| Formula | Symmetry | Case | Functional | Remark | Result | measured |
|---|---|---|---|---|---|---|
| the reaction cyclo[CH(SiCl3)CHCHCHCH]* → (Cp)* + SiCl3* on Sc/Si-terminated ScSi(010) (axes c < a < b) | - | - | r2SCAN+rVV10//rev-vdW-DF2 | not checked against measurements | reaction energy at infinite separation of the adsorbed species -2.30 eV | - |
| reaction SiHF2(SiH3) + HOCl → HCl + SiHF2(OSiH3) in aqueous solution | - | un-ionized molecules at 1 M in pure water, without explicit solvation | LC-ωPBE-D3(BJ)/SMD//B3LYP-D4 | checked against only a few measurements | G(products) − G(reactants) at 25 °C -459.6 kJ/mol | - |
| zinc-blende GaAs | - | As-B pair (As(Ga)–B(Ga)), lowest formation energy configuration for each q | DD-r2SCAN | - | relaxation volume for q = +2, EF at the VBM -14.1 Å³; ΔV_rel (q = +2, EF = EC) 22.4 Å³; minimum dE_f/dε over defect orientations for biaxial tensile strain in the (001) plane, q = +2, EF at the VBM 73 meV/%; largest (most positive) strain derivative of the formation energy among defect orientations, (001) biaxial tension, charge state +2, Fermi level at the valence band maximum 81 meV/%; minimum ∂E_form/∂ε over orientations, uniaxial tension along [110] with lateral relaxation, charge state +2, Fermi level at Ev 34 meV/%; max. dE_f/dε over orientations (uniaxial stress ∥ [110], tensile ε > 0, q = +2, EF = E_VBM) 41 meV/% | - |
| transition state of the gas-phase reaction Ru(C2H5)Cp(CO)2 + Si(NH2)4 → Ru(C2H5)(NH2)(CO)2 + Si(NH2)3(cyclo[CHCHCHCHCH]) | - | singlet path, step 1 of 2; second reactant: a molecular model of an amino group; surface modeled: silicon nitride | ωB97X-D3(BJ) | another of the model's groups binds in the highest saddle, which may lie too low | silicon–carbon distance for the bond that the reaction forms 2.07 Å; Mayer bond order (MBO) of the Si–C bond created during the reaction 0.79 | - |
| HF2⁻ attack on a SiF3-N(CH3)2 cluster representing SiCN with Si–N bond rupture in aqueous medium | - | associative attack at 1 molar etchant, with 3 more water molecules included explicitly | ωB97M-V/C-PCM//B3LYP-D4 | this method missed its lab check; ωB97M-V's Si-N barriers are far below those from measured etch rates | activation free energy at 25 °C (largest rise from the reactants or any earlier minimum) 50.8 kJ/mol; log10 of the reaction rate per bond in 1/s from the Eyring equation at 25 °C with 1 M etchant 3.9 | - |
| V | Im-3m | (110) face, slab t = 16.9 Å, (1×1) relaxed, layer spacing at cut d = 2.11 Å | r²SCAN | r2SCAN probably overstates the clean faces' magnetism | work function 4.48 eV | V (Im-3m): work function 4.3 eV (bulk) |
| interstitial H in amorphous InGaZnO4 of low density (5.53 g/cm³) | - | 168-atom sample no. 4 | DD-PBE0 + transition-state theory with r2SCAN prefactors | a learned potential made the glass; the activation energy is too high, to judge by measurements; corrected for the glass's own relaxation | log10 D (cm²/s) at 100 °C, q = +1 -19.7; log10 D (cm²/s) at 200 °C, q = +1 -15.8; log10 D (cm²/s) at 300 °C, q = +1 -13.2 | - |
| cubic BN | - | vanadium substitutional on B, charge 0, spin 1, about Td symmetry, nucleus: B with 4 N at 1.56 Å, 3.61 Å from the atom with the most spin, mean of 6 alike | r2SCAN on HSE06 geometries | in a test radical the isotropic part was over 25% off the all-electron value | ¹¹B Fermi contact term A_iso 0.16 MHz; b(¹¹B) (A∥ = a + 2b) 0.57 MHz | - |
| non-crystalline Ga-Zn oxide of metal composition Ga:Zn = 2:1 | - | O atom (bonded to 3 Ga; to 2 Ga and 1 Zn without the defect; 1.76 Å from the defect) at an O vacancy (charge +2; the missing O was bonded to 3 Ga; nearest metals Ga at 1.9 Å, Ga at 1.9 Å, Ga at 2.1 Å, Ga at 3.2 Å and Zn at 3.5 Å) | r²SCAN | not checked against measurements; a learned potential made the glass; includes a lasting rearrangement of the glass; without the cell's charged background, about 0.2 eV higher per unit of positive charge; with the core hole its sign may differ | initial-state O 1s core-level shift (CLS) from the mean O binding energy in the defect-free film 0.69 eV; defect-induced initial-state shift in the O 1s binding energy of the same atom 0.58 eV | - |
| hydroxylated (0001) surface of wurtzite ZnO with 5.6 bridging OH groups per nm² | - | surface Zn atom (bonded to 3 O; 1.5 Å below the adsorbate-free surface's top heavy atom) beside reacted AlMe3 (split into C2H6Al (on O) and CH3 (on Zn)), coverage 0.92 × 10¹⁴ cm⁻² | r2SCAN ΔSCF on r2SCAN+rVV10 geometries | its lab check passed, but had no case like this; the slab has an unscreened polarization field; the slab's own field lowers the top's lines by roughly 0.2 eV against the substrate's; its calibration, in a metal, may not carry over; other products may be lower | Zn 2p3/2 core-level binding energy (CLBE, from the surface's pre-adsorption vacuum level, aligned to one measured peak) 1024.71 eV | - |
| bare Ge(100), with buckled dimers (p(2×2)) | - | band of the wag of CH2 bonded to C and N (mixed with the umbrella of CH3 bonded to C; 4 modes per cell) at the reacting site after the step Hf(NEtMe)4 → Hf(NEtMe)3* + NEtMe*, 1.3 nm² cell | GGA-PBEsol | not checked against measurements; another conformer than in r2SCAN+rVV10; the product may have lower forms | IR intensity per cell from the dynamic dipole normal to the surface 9.5 km/mol | - |
| hydroxylated (001) face of anatase-phase TiO2 bearing 4.7 terminal OH groups per square nanometer | - | adsorbed product of the step O-H* + ZrCl4 → O-ZrCl3* + HCl, coverage 0.78 × 10¹⁴ cm⁻² | r2SCAN on r2SCAN+rVV10 geometries | the real surface's full reconstruction is left out; the product may have lower forms | vacuum level (VL) shift due to the adsorbate, referenced to the adsorbate-free surface 0.48 eV | - |
| the reaction HCOOH* → HCOO* + H* on Ru(10-15) precovered with 0.6 cymene per nm² | - | 1.69 nm² cell, cymene: p-cymene | RPBE//rev-vdW-DF2 | an adsorbed state may be short-lived; the search may have missed a lower arrangement of the layer | intrinsic activation energy of the surface step, from the adsorbed reactant 0.64 eV | - |
| reaction AlCl* → Al* + Cl* on Al/Rh-terminated RhAl(110) precovered with 4.9 AlCl per nm² | - | A = 1.01 nm² | harmonic transition-state theory on r2SCAN+rVV10//rev-vdW-DF2 | the same calculation in rev-vdW-DF2 missed its lab check on clean surfaces' barriers; an adsorbed state may be short-lived; the barrier may be too high, as the path starts above the reactants' lowest state | log10 of the reverse reaction rate per site in s⁻¹ at unit coverages and 300 °C 8.0 | - |
| a single Co adatom at an A step (with a square microfacet) of Pt(111) | - | - | r2SCAN+rVV10 | the slab's magnetism may be an artefact | energy change on moving from the terrace to the foot of the step -1.041 eV | - |
| (001) facet of monoclinic-phase HfO2, fluorinated to 7.6 bridging F per nm² | - | Cl atom (in ClF2; bonded to 2 F, and to O of the surface) of reacted ClF3 (split into ClF2 (on O) and F (on Hf)), coverage 0.95 × 10¹⁴ cm⁻² | PBEsol ΔSCF on r2SCAN+rVV10 geometries | its lab check passed, but had no case like this; one of several forms of this termination; the surface is metastable, as it has a lower form; other products may be lower; less sure, as electrons probably drifted into a level that the hole pulls down | Cl 2p3/2 core-level binding energy (CLBE, from the surface's pre-adsorption vacuum level, aligned to one measured peak) 209.92 eV | - |